Within LAK on r²SCAN geometries, a Ga atom (bonded to 4 O at 1.77 to 1.87 Å) in amorphous Ga-Zn oxide (Ga:Zn = 5:1) (defect-free, quenched sample 1) (remark: such values missed their lab check; a learned potential made the glass) is found to have a C_Q (e²qQ/h) of ⁷¹Ga of -18.2 MHz.
An O atom (bonded to 2 In and 2 Zn; 3.42 Å from the defect) at interstitial H (charge -1; as a hydroxyl; nearest metals Zn at 2.3 Å, Zn at 2.4 Å, Zn at 2.5 Å, In at 2.8 Å and Zn at 3.0 Å) in amorphous In-Zn oxide (In:Zn = 1:2) was studied in HSE06 on r²SCAN geometries (remark: such values missed their lab check; a learned potential made the glass; metals trap two of the electrons, and in HSE06 such forms are almost never as stable as charge +1), where its ¹⁷O quadrupolar coupling constant C_Q equals 2.58 MHz.
Within rev-vdW-DF2, the elementary step Mo(CO)* + * → Mo* + CO* on Mo(110) (remark: this method puts whole depositions too far uphill) is found to have a ΔE$_{rxn}$ (species adsorbed separately) of 0.20 eV.
a SrTiO$_{3}$/BaTiO$_{3}$ superlattice (perovskite structure, (001) orientation) (1 and 3 cation planes in turn, stress-free, space group Cm, pseudocubic axes a ≤ b, single domain at 0 K and fixed strain) was studied in r²SCAN+rVV10 with PBEsol's Born charges and ε∞ (remark: this method missed its lab check; the field probably drives it into or near another form; the cell is polar, so this may be a frozen ferroelectric's response; omits the quantum motion that keeps real SrTiO3 non-polar), where its out-of-plane dielectric constant between fields of ±1 MV/cm equals 73.3, its polarization induced by 1 MV/cm (normal to the layers, in the stiffer sense) equals 4.34 μC/cm², its energy density stored at 1 MV/cm (normal to the layers, in the stiffer sense) equals 2.08 J/cm³, its polarization induced by 1 MV/cm (normal to the layers, in the softer sense) equals 8.47 μC/cm² and its energy density stored at 1 MV/cm (normal to the layers, in the softer sense) equals 5.14 J/cm³.
an O vacancy in amorphous InGaZnO4 (cooled at 270 K/ps) (Fermi level at the conduction band minimum, against ½O2) was studied in hybrid DFT (HSE06) (remark: a learned potential made the glass; not checked against measurements), where its σ over samples of min E$_{f}$ + E$_{m}$ (long-range), charge +2 equals 0.19 eV.
Within rev-vdW-DF2//r²SCAN+rVV10, the reaction BuCHCH2 → C6H11* + H* (by C-H scission, with the H going to the surface's N; BuCHCH2 = 1-hexene) on bare TiN(100) slab (1.16 nm² cell) (remark: r2SCAN+rVV10 missed its lab check on barriers) is found to have an E$_{TS}$ − E(separated reactants) of 0.46 eV.
the gas-phase dissociative ionization e⁻ + AlCpCl → AlCp + Cl⁺ + 2 e⁻ was studied in CCSD(T)//ωB97X-D3(BJ) (remark: not checked against measurements), where its thermochemical threshold E$_{th}$(0 K) equals 15.60 eV.
Within transition-state theory on optB88-vdW//r²SCAN+rVV10 (no better than guessing on published processes), the initial uptake of bis(cyclopentadienyl)dihydridomolybdenum after the inhibitor aniline (100 Pa; a full layer wherever it stays) on adsorbate-free W(110) against non-crystalline Si$_{3}$N$_{4}$ with 4.3 NH$_{2}$ and 4.3 NH per square nanometre (precursor at 10 Pa) (remark: r2SCAN+rVV10 missed its lab check on sticking probabilities; first steps on ideal surfaces, not a film's selectivity; one patch of a glass that a learned potential made; the limits are for a further step that takes 1 s or no time; the slab has a lower form; this approach missed its lab check on selectivity; uptake on W(110) may be too high) is found to have a lower limit of log10 r$_{uptake}$(W(110)) − log10 r$_{uptake}$(Si$_{3}$N$_{4}$) at 250 °C of 13.9, a lower limit of log10 r$_{uptake}$(W(110)) − log10 r$_{uptake}$(Si$_{3}$N$_{4}$) at 350 °C of 9.6, an upper limit of log10(R_W(110)/R_Si$_{3}$N$_{4}$) for uptake at 250 °C of 16.1 and an upper limit of log10(R_W(110)/R_Si$_{3}$N$_{4}$) for uptake at 350 °C of 14.3.